Calculated properties

rev-vdW-DF2 run on the reaction Mo(N(CH3)2)4* → Mo(CH3NCH2)(N(CH3)2)3* + H* on Mo(110) precovered with 14.3 Zn per nm², 1.75 nm² cell (remark: this method missed its lab check on clean surfaces' barriers; the barrier may be too high, as the path starts above the reactants' lowest state; it binds differently on the clean surface) finished: change in apparent activation energy relative to the clean surface, both measured from the gas phase = 4.12 eV
r²SCAN+rVV10//rev-vdW-DF2 run on reaction Ru(tmm)(CO)3* + O* → Ru(CH2C(CH)CH2)(CO)3* + OH* on Ru(10-15) precovered with 8.9 O per nm², 1.69 nm² cell, tmm: trimethylenemethane (remark: the same calculation in rev-vdW-DF2 missed its lab check on clean surfaces' barriers; the layer has a lower arrangement that the search missed; the barrier may be far too high, as the path may not begin at the reactant's lowest pose; the layer rearranges into a higher form than its reference, and a lower one may exist; the search may have missed a lower arrangement of the layer; the clean surface's cell may differ in width; the clean surface's value is doubtful) finished: change in apparent activation energy relative to the clean surface, both measured from the gas phase = 3.30 eV